Task: estimate the PET-OMat-S (machine-learned potential) result for ordered Sr0.5Ca0.5O2 (C2) ((001) in-plane biaxial strain of -1.5%).
Answer: lowest q = 0 optical phonon frequency ν_opt (minus sign if imaginary) 126.3 cm^-1, directionally averaged lattice thermal conductivity κ_L at room temperature 5.200 W/m-K and directionally averaged lattice thermal conductivity at room temperature without isotope scattering 5.221 W/m-K

Task: estimate the DFT-r2SCAN result for TiGeO4 (C2/m).
Answer: lowest q = 0 optical phonon frequency ν_opt (minus sign if imaginary) 118.2 cm^-1, directionally averaged lattice thermal conductivity κ_L at room temperature 13.36 W/m-K and directionally averaged lattice thermal conductivity at room temperature without isotope scattering 13.49 W/m-K

Task: estimate the DFT-r2SCAN result for CoFe2Ge (P4/mmm) ((100) in-plane biaxial strain of +0.5%).
Answer: lowest q = 0 optical phonon frequency ν_opt (minus sign if imaginary) 159.8 cm^-1

Q: What does DFT-PBEsol give for Li2PdBa (R-3m)?
A: The lowest q = 0 optical phonon frequency ν_opt (minus sign if imaginary) is -38.43 cm^-1.